Computed values

triclinic C<sub>6</sub>H<sub>8</sub>GdNO<sub>9</sub>S in P-1 was studied in r2SCAN+rVV10, where its shortest H–O bond length equals 0.98 Å, its shortest N–H bond length equals 1.03 Å, its shortest H–C bond length equals 1.08 Å, its shortest C–O bond length equals 1.26 Å, its nearest-neighbour C–C distance equals 1.37 Å and its shortest O–S bond length equals 1.47 Å.
rhombohedral CoAu<sub>6</sub>Zn<sub>12</sub> in R-3m was studied in r²SCAN, where its average net Bader charge per Co atom equals 0.07 e, its average net Bader charge per Au atom equals -0.66 e and its average net Bader charge per Zn atom equals 0.32 e.